Calculated properties

RbAs₄N₃O₆ (space group P6/mmm) was studied in HSE06+D3(BJ), where its computed minimum direct band gap equals 4.483 eV, its m_h* (harmonic average over directions) equals 1.879 m_0 and its median ħω of optical transitions equals 8.711 eV.
Within B3LYP, B₃NP₂ (space group P3m1) is found to have a computed minimum direct band gap of 2.725 eV.
Cd₃Zn₃Se₅Te (space group P3m1) was studied in SCAN0, where its computed minimum direct band gap equals 2.233 eV and its median ħω of optical transitions equals 6.789 eV.
Within PBE0+SOC, C4H4TlI3N2 (space group P-1) (-0.75% uniaxial strain along [010]) is found to have a computed minimum direct band gap of 3.435 eV.
Within hybrid DFT (HSE06), Ga₄AlBAs₆ (space group P3m1) (ε_biax = +2% in the (11-20) plane) is found to have a computed minimum direct band gap of 0.572 eV, an E_strained − E_unstrained of 8.978 meV/atom and a mean in-plane normal stress in the tension-positive convention of 3.319 GPa.
Within HSE06+D3(BJ), HfSnPtSe₆ (space group R3) (pressurized to 1 GPa) is found to have a computed minimum direct band gap of 1.783 eV.
C₄H₆N₂S₂Sn (space group Pmmn) (pressurized to 2 GPa) was studied in revM11, where its computed minimum direct band gap equals 10.29 eV.
Within TASK, Ga₂Al₂NP₃ (space group Cm) (ε_biax = +2% in the (100) plane) is found to have a computed minimum direct band gap of 1.695 eV.
orthorhombic bismuth selenide (space group Pnma) (ε_biax = +0.75% in the (001) plane) was studied in evGW0@r2SCAN, where its computed minimum direct band gap equals 1.429 eV. As measured, unstrained Bi2Se3 (tetradymite type, R-3m) has a band gap of 0.28 eV.
Within rev-vdW-DF2, SnO (tin monoxide) (space group Cmce) (pressurized to 4 GPa) is found to have a computed minimum direct band gap of 1.407 eV. In the lab, SnO (P4/nmm) at ambient pressure shows a smallest direct gap of 2.5 eV.
ordered Sr₀.₅Ca₀.₅O (space group R-3m) (ε_biax = -1% in the (0001) plane) was studied in hybrid DFT (HSE06), where its computed minimum direct band gap equals 5.194 eV, its m_h* (harmonic average over directions) equals 0.838 m_0, its E_strained − E_unstrained equals 2.121 meV/atom and its mean in-plane normal stress in the tension-positive convention equals -2.381 GPa.
SnHgSe₂ (space group I-42d) was studied in evGW0@r2SCAN, where its computed minimum direct band gap equals 1.328 eV.